First-principles data

compound & symmetry & method & result & lab value \\
\hline
Pt$_{4}$IrRh$_{3}$ & C2/m & r2SCAN & Drude plasma energy ħΩ_p 7.32 eV; root-mean-square Fermi velocity 4.38 ×10⁵ m/s; product of resistivity and mean free path 4.43 ×10⁻¹⁶ Ω m²; ω$_{p}$,min 7.01 eV; ħω_p (max) 7.50 eV; ρ × λ (best axis) 4.11 ×10⁻¹⁶ Ω m² & - \\
CuNbSi$_{2}$ & P4/nmm & r2SCAN & C11 314 GPa; C12 126 GPa; C13 106 GPa; C33 266 GPa; C44 129 GPa; C66 141 GPa & - \\
CuAg$_{2}$SiTe$_{4}$ & I$\bar{4}$ & r2SCAN+rVV10 & electric field gradient (EFG) V$_{zz}$ at copper nuclei -0.64 ×10²¹ V/m²; EFG asymmetry parameter η at the Cu site 0.00; absolute value of eQV_zz/h at the copper nucleus 3.38 MHz; position of the highest-frequency peak in the copper NQR spectrum 1.69 MHz; electric field gradient (EFG) V$_{zz}$ at silicon nuclei 0.07 ×10²¹ V/m²; EFG asymmetry parameter η at the Si site 0.00 & - \\
GaPt$_{2}$Mg$_{6}$ & Immm & r2SCAN & Drude plasma energy ħΩ_p 4.19 eV; root-mean-square Fermi velocity 5.75 ×10⁵ m/s; product of resistivity and mean free path 17.4 ×10⁻¹⁶ Ω m²; ω$_{p}$,min 3.68 eV; ħω_p (max) 4.67 eV; ρ × λ (best axis) 14.3 ×10⁻¹⁶ Ω m² & - \\
La3Y4S8 & C2/m & r2SCAN & C46 0.4 GPa & - \\
C$_{13}$H$_{11}$N$_{3}$O$_{3}$S & C2 & r2SCAN+rVV10 & E$_{hull}$ 310 meV atom⁻¹; energy of cohesion 5.01 eV per atom; crystal density 1.59 g/cm3 & - \\
FeLa$_{4}$O$_{8}$ & Cmmm & r2SCAN+U & largest sphere-integrated spin magnetic moment 3.11 Bohr magnetons & - \\
NbBa$_{3}$F$_{10}$ & Cmcm & r2SCAN & E$_{VBM}$ − E$_{VBM}$(opposite spin) 4.52 eV; opposite-spin conduction band edge above the CBM 0.30 eV & - \\
OsNd$_{2}$O$_{5}$ & I4/m & r2SCAN & magnitude of the Os spin magnetic moment with spin-orbit coupling, excluding 4f moments 0.52 Bohr magnetons & - \\
TiV14W & Cmmm & r2SCAN & shortest V–V bond length 2.51 Å; NN Ti–V separation 2.62 Å; NN V–W separation 2.62 Å & - \\
RhFe$_{5}$Ti$_{6}$ & Cmmm & r2SCAN & ΔH$_{f}$ -0.3 eV per atom & - \\
Nb$_{6}$AcCl$_{18}$ & R$\bar{3}$ & r2SCAN+rVV10 & conduction-band density-of-states effective mass 11 m_e; effective density of states for electrons at T = 300 K 8.8e+20 cm⁻³; ΔE to next CB (same spin) 0.92 eV; energy of the opposite-spin conduction band minimum above the CBM 0.78 eV; valence-band hole effective mass 21 m_e; valence band DOS mass 4.6 m_e & - \\
AuPtSr$_{2}$ & P2$_{1}$/m & r2SCAN & C46 -1.4 GPa & - \\
AlInYLa & P4mm & r2SCAN & CIELAB lightness L* 83; CIE a* 0.00; b* 1; CIELAB chroma C* 1 & - \\
Ca2MgAg3Zn4 & P-4m2 & r2SCAN & ΔH$_{f}$ -0.2 eV per atom & - \\
Cu$_{2}$S & R$\bar{3}$m & HSE06 & calculated direct band gap 2.02 eV; bandgap calculated with spin–orbit coupling (SOC) 1.92 eV & Cu2S (chalcocite, orthorhombic): band gap 1.2 eV (direct); Cu2S (γ (chalcocite), P21/c): smallest direct gap 1.7 eV (film, 300 K, transmission and reflection) \\
WPaPbO$_{6}$ & P$\bar{3}$1c & r2SCAN & on-site magnetic moment m_Pa 0.17 Bohr magnetons; on-site magnetic moment m_W 0.36 Bohr magnetons & - \\
Cs2Cu3ZrF12 & R-3m & r2SCAN & compression modulus 39 GPa & - \\
ZnPt$_{5}$Mg$_{2}$B$_{2}$ & P4/mbm & r2SCAN & interband contribution to ε$_{2}$ at 0.5 eV 64; interband contribution to ε$_{2}$ at 0.75 eV 50; interband contribution to ε$_{2}$ at 1 eV 33; interband contribution to ε$_{2}$ at 1.25 eV 24; interband contribution to ε$_{2}$ at 1.5 eV 20; interband contribution to ε$_{2}$ at 2 eV 18 & - \\
Zr4RhZn3 & P4/mmm & r2SCAN & shear modulus 38.6 GPa; Young's modulus 105 GPa; Poisson's ratio (μ) 0.36; crystal density 7.59 g/cm3; modulus of hydrostatic compression 126 GPa; universal elastic anisotropy (A$_{U}$) 0.70 & - \\
AlPtPdZr & F$\bar{4}$3m & r2SCAN & reflectance at a wavelength of 450 nm 30 %; reflectance at a wavelength of 550 nm 40 %; reflectance at a wavelength of 633 nm 42 %; reflectance at a wavelength of 650 nm 43 % & - \\
La2AuO2 & I4/mmm & r2SCAN & reflectance dip wavelength 710 nm; reflectance at the local minimum of the reflection spectrum 7 % & - \\
ZnAg$_{2}$ & I4/mmm & r2SCAN & Drude plasma energy ħΩ_p 8.92 eV; root-mean-square Fermi velocity 13.2 ×10⁵ m/s; product of resistivity and mean free path 8.58 ×10⁻¹⁶ Ω m²; ω$_{p}$,min 8.89 eV; ħω_p (max) 8.98 eV; ρ × λ (best axis) 8.28 ×10⁻¹⁶ Ω m² & - \\
PdZr$_{2}$N & Cmcm & r2SCAN & Drude plasma energy ħΩ_p 3.95 eV; root-mean-square Fermi velocity 3.28 ×10⁵ m/s; product of resistivity and mean free path 11.4 ×10⁻¹⁶ Ω m²; ω$_{p}$,min 3.53 eV; ħω_p (max) 4.56 eV; ρ × λ (best axis) 9.44 ×10⁻¹⁶ Ω m² & - \\